Calculated properties

When Ag<sub>3</sub>Te (Pm-3m) is calculated with DFT-r2SCAN (remark: doubtful), the electronic DOS in a window of about ±0.4 eV centered on the Fermi energy is 0.210 states/eV per atom.

We ran DFT-PBEsol on a (010)-oriented CrAl surface (Pnma) (8.3 Å film) (remark: doubtful) and found that its total magnetic moment per atom is 0.00 μB/atom.

When Rb<sub>2</sub>Bi<sub>2</sub>O<sub>5</sub> (P1) is calculated with MACE-MPA-0 (machine-learned potential) (remark: doubtful: the cells may differ in a second way, such as a distortion that only some of them made, so their differences needn't come from the stated change), the volume per atom is 22.2 A^3/atom.

We ran DFT-HSE06 on a (10-11)-oriented ScInO surface (R-3m) (5.9 Å film) and found that its calculated band-gap energy is 0.00 eV.

When the (11-20) surface of NiAuSnSb (P3m1) (8.2 Å film) is calculated with DFT-PBEsol, the surface energy σ is 0.95 J/m2.

We ran DFT-r2SCAN on VTa<sub>4</sub>NbC<sub>6</sub> (P3m1) and found that its electronic DOS in a window of about ±0.4 eV centered on the Fermi energy is 0.345 states/eV per atom.

When CoAuSn4 (P4/mmm) is calculated with DFT-PBEsol, the bulk elastic modulus is 89 GPa.

We ran DFT-r2SCAN on Hf<sub>15</sub>Te<sub>10</sub>Br<sub>2</sub> (Cm) (middle pair) (remark: doubtful) and found that its E(pair) − E(isolated defects) is -0.021 eV.